Simulation summary

We ran SevenNet-l3i5 (machine-learned potential) on MgZnSn2Se4 (Pm) (superlattice with 2/2 periodicity) and found that its E_form is -0.59 eV atom⁻¹.